Computed values

r2SCAN gives Zr2MoGe2 [P4/mbm] (+3% biaxial strain in the (100) plane, other dimensions held) a mean distance to the closest neighbouring atom of 2.679 angstrom, a minimum first-shell coordination distance d_min of Ge of 2.600 angstrom and a maximum first-shell bond length around germanium of 2.920 angstrom.
HSE06 predicts that ordered Hf0.5Ti0.5O2 [P-421m] (under biaxial strain of +1.6% in the (001) plane) has a calculated lowest direct band-gap energy E_dir of 4.076 eV.
PBEsol predicts that CaB2S4 [Cccm] has a formation energy per atom of -0.97 eV/atom.
LDA predicts that intermetallic MgTaRuPt [F-43m] has a formation energy per atom of -0.44 eV/atom.
TASK predicts that C4H12I4N2 [P-1] has a calculated electronic band gap of 2.55 eV.
HSE06 gives intermetallic PuZn2 [P6/mmm] a net spin moment of 1.90 Bohr magnetons per atom.
r2SCAN+SOC gives Y2Pt2In [P4/mbm] (+3% biaxial strain in the (001) plane) a volume of 22.6 Å3/atom.
SCAN+rVV10 gives ordered Sr0.5Ca0.5SnO3 [P4/mmm] a formation energy per atom of -2.47 eV/atom.